Calculated properties

At the HISS level, oxygen vacancy near the a-Al2O3/a-InGaZnO4 interface (d_int = 0.7 Å (in a-InGaZnO4, from interface #2)) (remark: one site in one model; shallow levels aren't counted; a lower structure may be missing) shows a lowest-formation-energy charge state across the whole amorphous InGaZnO4 band gap of 2 e.

According to r²SCAN, W on Ga's site near the interface of amorphous SiO2 on amorphous InGaZnO4 (model 2) (4.0 Å into the amorphous InGaZnO4 from interface 1) (remark: one site in one model; shallow levels aren't counted; includes a wider rearrangement of the stack) has a lowest-formation-energy charge state across the whole amorphous InGaZnO4 band gap of 3 e.